Simulation summary

KBeAsO₄ [I4̄, #82]
functional: r2SCAN + SOC
spin splitting ΔEVB: 0.00 meV
spin-splitting energy ΔE (CB): 0.00 meV